{"compound": "an O vacancy near the interface of amorphous Al2O3 on monolayer WSe2", "system": "2.5 Å into the amorphous Al2O3 from interface 2, at a site bonded to 3 Al", "method": "r2SCAN+rVV10", "remark": "one site in one model; not converged with the cell's size; a lower structure may be missing; the same calculation in HSE06 missed its lab check", "transition level above valence band of monolayer WSe2 (+2/0) [eV]": 0.18}
{"compound": "near-interface hydrogen interstitial in a-HfO2/ML-WSe2", "system": "depth 0.3 Å in 1L-WSe2 (from interface 1), 1 O neighbours at q = +1, 1 Hf neighbours at q = -1", "method": "HISS", "remark": "one site in one model; the same calculation in HSE06 missed its lab check", "transition level above valence band of monolayer WSe2 (+1/-1) [eV]": 1.71}